Computed values

Formula & Symmetry & Theory & K_0 [GPa] \\
\hline
Ta₂AgPdAl₂ & C2/m, No. 12 & GGA-PBEsol & 183 \\
Mo₃Ni₂ & C2/m, No. 12 & r2SCAN meta-GGA & 259 \\